thermal ALD of NiAl on Al-terminated NiAl(100) from Ni(Me-amd)2, then Al(CH3CH(CH2)CH3)3, doses: 10 Pa for 2 s then 100 Pa for 10 s, with 5 s purges, Me-amd: N,N'-dimethylacetamidinate | a mean-field microkinetic model on optB88-vdW//rev-vdW-DF2 (worse than guessing on published processes) (remark: this model missed its lab check; growth from the precursor alone may be false; the precursor already loosens a ligand as it lands; the model has no sink for the precursor's carbon, so any that stays limits growth; saturation is unsure, as dense layers rebuild the surface; unlimited, CVD-like growth from an endless supply of gas, with solid C favoured; the amount may depend on the film's assumed reach; the co-reactant alone keeps depositing its own metal; not yet steady) | net Al growth per cycle (200 °C): 460 atoms/nm² | net Ni growth per cycle (200 °C): 400 atoms/nm²
a-InZnO (In:Zn = 1:2), O atom (of those within 4 Å) whose 1s level changes most at an O vacancy (charge +2) | LAK ΔSCF on r2SCAN geometries (remark: not checked against measurements; a learned potential made the glass; some sites aren't minima in HSE06; some sites include a lasting rearrangement of the glass) | scatter (1σ) of the core-level O 1s binding-energy shift (over 31 sites): 0.35 eV